AgAuSn<sub>4</sub> [#10] by LDA (VWN) → density of states within about 0.2 eV of the Fermi level 0.452 states/eV per atom